Q: What does DFT (r2SCAN) give for N2NbTa (space group P-3m1, no. 164) ((11-20) biaxial strain, ε = +1.5%)?
A: The near-Fermi-level density of states (DOS, window half-width ≈ 0.2 eV) is 0.232 states/eV per atom, the E_strained − E_unstrained is 9.247 meV/atom and the ⟨σ_∥⟩ (tension positive) is 9.506 GPa.